Computed values

Q: What does transition-state theory on r2SCAN+rVV10 give for the reaction SiH3(NiPr2) → SiH3* + NiPr2* (SiH3(NiPr2) = (diisopropylamino)silane) at a full inhibitor layer of butanethiol (bound by BuSH → C4H9S* + ½ H2; 5.7 per nm²) on clean Ru(0001) (A = 1.57 nm², P = 10 Pa) (remark: not checked against measurements; from a constrained structure, not a true saddle; the final products' energy is unknown; the inhibitors move aside, over an unknown barrier; with estimated vibrations)?
A: The log10(net TOF / s⁻¹) at 150 °C, without competing reactions is -62.4, the log10(net TOF / s⁻¹) at 250 °C, without competing reactions is -50.6 and the log10(net TOF / s⁻¹) at 350 °C, without competing reactions is -42.6.

Q: What does transition-state theory on HSE06-D3(BJ)//r2SCAN+rVV10 give for the reaction O-H* + MoO2Cl2 → O-MoO2Cl* + HCl at a full inhibitor layer of methanesulfonic acid (bound by MeSO3H + OH* → CH3SO3* + H2O; 3.4 per nm²) on non-crystalline SiO2 with 4.1 surface OH groups per square nanometer (A = 1.45 nm², P = 10 Pa) (remark: not checked against measurements; one patch of a glass that a learned potential made; the slab has a lower form; with estimated vibrations)?
A: The log10(net TOF / s⁻¹) at 250 °C, without competing reactions is -15.5, the log10(net TOF / s⁻¹) at 400 °C, without competing reactions is -12.1 and the log10(net TOF / s⁻¹) at 550 °C, without competing reactions is -9.9.

Q: What does transition-state theory on r2SCAN+rVV10 give for the reaction Mo(CO)6 → MoC6O6(NH2)* (in which the surface's Si-N bond parts, with what it took from the surface in brackets) at a full inhibitor layer of HCOOH (bound by HCOOH + NH2* → CHO2* + NH3; 4.3 per nm²) on amorphous Si3N4 with 4.3 NH2 and 4.3 NH per nm² (1.16 nm² cell, gas at 10 Pa) (remark: not checked against measurements; its edge-sharing tetrahedra may be unusually reactive; one patch of a glass that a learned potential made; the slab has a lower form; with estimated vibrations)?
A: The log10(net TOF / s⁻¹) at 150 °C, without competing reactions is -13.1, the log10(net TOF / s⁻¹) at 250 °C, without competing reactions is -11.0 and the log10(net TOF / s⁻¹) at 350 °C, without competing reactions is -9.5.

Q: What does transition-state theory on HSE06-D3(BJ)//r2SCAN+rVV10 give for the reaction O-[C3H9Si]* + MoO2Cl2 → O-MoO2Cl* + [C3H9Si]Cl at a full inhibitor layer of (diethylamino)trimethylsilane (bound by SiMe3(NEt2) + H* → SiC3H9* + C4H11N; 2.7 per nm²), less one molecule per cell, on amorphous Al2O3 with 7.2 OH per nm² (1.11 nm² cell, gas at 10 Pa) (remark: not checked against measurements; one patch of a glass that a learned potential made; the slab has a lower form; with estimated vibrations)?
A: The log10(net TOF / s⁻¹) at 250 °C, without competing reactions is -3.4, the log10(net TOF / s⁻¹) at 400 °C, without competing reactions is -3.0 and the log10(net TOF / s⁻¹) at 550 °C, without competing reactions is -2.8.